Computed values

GGA-PBEsol run on Ta4Co7Cu (C2/m) finished: density of electronic states g(E) within roughly 0.4 eV on either side of the Fermi level = 1.337 states/eV per atom
GGA-PBE run on lutetium cobalt boride (LuCo4B) (P6/mmm), FM state finished: density of electronic states g(E) within roughly 0.4 eV on either side of the Fermi level = 1.117 states/eV per atom, spin polarization ratio near the Fermi energy = -52.83 %, maximum spin magnetic moment on a single atom = 1.588 Bohr magnetons
GGA-PBEsol run on NiCo2As2Cl2 (Cm), +2.25% shear strain between [010] and [001] finished: density of electronic states g(E) within roughly 0.4 eV on either side of the Fermi level = 0.527 states/eV per atom, total energy per atom referenced to zero strain = 0.906 meV atom⁻¹, shear stress component = 0.821 GPa
revPBE run on chromium niobium vanadium nitride (CrNbVN3) (P-62c) finished: density of electronic states g(E) within roughly 0.4 eV on either side of the Fermi level = 0.374 states/eV per atom, spin polarization ratio near the Fermi energy = 49.37 %, maximum spin magnetic moment on a single atom = 1.605 Bohr magnetons
DFT-LDA run on ordered NiSi0.25Ge0.75 (P2_1/m) finished: density of electronic states g(E) within roughly 0.4 eV on either side of the Fermi level = 0.285 states/eV per atom
GGA-PBE run on titanium tantalum carbide (TiTaC2) (P2/m) finished: density of electronic states g(E) within roughly 0.4 eV on either side of the Fermi level = 0.292 states/eV per atom
r²SCAN run on zirconium titanium niobium nitride (ZrTiNb4N6) (C2) finished: density of electronic states g(E) within roughly 0.4 eV on either side of the Fermi level = 0.358 states/eV per atom
r²SCAN run on ordered Ni2Ge0.25Si0.75 (Pm) finished: density of electronic states g(E) within roughly 0.4 eV on either side of the Fermi level = 0.408 states/eV per atom
GGA-PBE run on VHfTaC3 (P-3m1), P-3m1 order with 0% unlike pairs finished: density of electronic states g(E) within roughly 0.4 eV on either side of the Fermi level = 0.320 states/eV per atom, E_rel (reference: P-3m1 ordering, 33% unlike pairs) = 18.29 meV atom⁻¹
GGA-PBE run on Ni2In-type MnPtGa, FM state finished: density of electronic states g(E) within roughly 0.4 eV on either side of the Fermi level = 0.562 states/eV per atom, spin polarization ratio near the Fermi energy = -28.93 %, maximum spin magnetic moment on a single atom = 3.481 Bohr magnetons
r²SCAN run on La3Rh2 intermetallic (R-3) finished: density of electronic states g(E) within roughly 0.4 eV on either side of the Fermi level = 0.785 states/eV per atom
rev-vdW-DF2 run on tin tungsten molybdenum selenide (Sn2WMoSe8) (Imm2), -1.2% [001] uniaxial strain finished: density of electronic states g(E) within roughly 0.4 eV on either side of the Fermi level = 0.332 states/eV per atom, total energy per atom referenced to zero strain = 1.123 meV atom⁻¹, uniaxial stress (tension positive) = -1.226 GPa
GGA-PBEsol run on silver manganese iron oxide (AgMn3Fe2O8) (R3m), at 3 GPa finished: density of electronic states g(E) within roughly 0.4 eV on either side of the Fermi level = 0.600 states/eV per atom, spin polarization ratio near the Fermi energy = -77.70 %, maximum spin magnetic moment on a single atom = 3.755 Bohr magnetons
vdW-DF2 run on Sb2I2F11 (C2) finished: density of electronic states g(E) within roughly 0.4 eV on either side of the Fermi level = 0.249 states/eV per atom
GGA-PBE run on molybdenum chromium oxide (MoCr3O8) (Pm) finished: density of electronic states g(E) within roughly 0.4 eV on either side of the Fermi level = 0.371 states/eV per atom, spin polarization ratio near the Fermi energy = 68.93 %, maximum spin magnetic moment on a single atom = 2.057 Bohr magnetons
GGA-PBEsol run on Hf6AlSiC4 (P-6m2), on the lattice of W6AlSiC4 finished: density of electronic states g(E) within roughly 0.4 eV on either side of the Fermi level = 0.264 states/eV per atom
LAK run on HfNb3O8 (C222) finished: density of electronic states g(E) within roughly 0.4 eV on either side of the Fermi level = 0.427 states/eV per atom
optB88-vdW run on barium lanthanum copper oxide (Ba2LaCu3O7) (Pmmm), -3% [001] uniaxial strain (remark: doubtful) finished: density of electronic states g(E) within roughly 0.4 eV on either side of the Fermi level = 0.397 states/eV per atom
DFT-LDA run on Al3B5N8 (P3m1), at 2 GPa finished: density of electronic states g(E) within roughly 0.4 eV on either side of the Fermi level = 0.177 states/eV per atom
r²SCAN run on Mo2TiVO8 (Pmmm) (remark: doubtful: the cell isn't fully relaxed) finished: density of electronic states g(E) within roughly 0.4 eV on either side of the Fermi level = 0.461 states/eV per atom, spin polarization ratio near the Fermi energy = 31.32 %, maximum spin magnetic moment on a single atom = 1.426 Bohr magnetons
DFT-LDA run on Hf2SSeTe2 (Cm), biaxial ε_∥ = -2%, (100) plane finished: density of electronic states g(E) within roughly 0.4 eV on either side of the Fermi level = 0.242 states/eV per atom
GGA-PBEsol run on Al3N2P (P3m1), with the lattice vectors of Ga3N2P finished: density of electronic states g(E) within roughly 0.4 eV on either side of the Fermi level = 0.066 states/eV per atom
DFT-LDA run on Pb2Si4CGe5 (P3m1), at 4.5 GPa finished: density of electronic states g(E) within roughly 0.4 eV on either side of the Fermi level = 0.364 states/eV per atom
GGA-PBE run on Hf4CNS2 (P-3m1) finished: density of electronic states g(E) within roughly 0.4 eV on either side of the Fermi level = 0.325 states/eV per atom
GGA-PBE run on Ta3AlC2 MAX phase finished: density of electronic states g(E) within roughly 0.4 eV on either side of the Fermi level = 0.203 states/eV per atom
LAK run on ruthenium cobalt nickel silicide (RuCo2NiSi8) (C2/m) finished: density of electronic states g(E) within roughly 0.4 eV on either side of the Fermi level = 0.328 states/eV per atom
r²SCAN run on WSnS4 (P-3m1), on the lattice of WReS4 finished: density of electronic states g(E) within roughly 0.4 eV on either side of the Fermi level = 0.199 states/eV per atom
GFN1-xTB (tight binding) run on InB3P4 (Amm2) finished: density of electronic states g(E) within roughly 0.4 eV on either side of the Fermi level = 0.116 states/eV per atom
PBE+D3(BJ) run on niobium tungsten molybdenum selenide (NbWMo2Se8) (P3m1), biaxial ε_∥ = -3%, (0001) plane finished: density of electronic states g(E) within roughly 0.4 eV on either side of the Fermi level = 0.254 states/eV per atom, total energy per atom referenced to zero strain = 26.45 meV atom⁻¹, half-trace of the in-plane stress tensor (compression negative) = -7.168 GPa
r²SCAN run on hafnium zirconium titanium nitride (Hf3Zr2TiN6) (C2/m) finished: density of electronic states g(E) within roughly 0.4 eV on either side of the Fermi level = 0.327 states/eV per atom
optB88-vdW run on hafnium tantalum oxide (HfTa3O8) (Pmmm) finished: density of electronic states g(E) within roughly 0.4 eV on either side of the Fermi level = 0.388 states/eV per atom
GGA-PBE run on hafnium zirconium nitride (Hf5ZrN6) (P2/m), (001)-plane biaxial strain: +2%, cell clamped out of plane finished: density of electronic states g(E) within roughly 0.4 eV on either side of the Fermi level = 0.296 states/eV per atom